Calculated properties

KH2SI [Pmma]; r²SCAN+rVV10; H–S nearest-neighbor distance 1.35 Å; H–I nearest-neighbor distance 2.77 Å; K–S nearest-neighbor distance 3.28 Å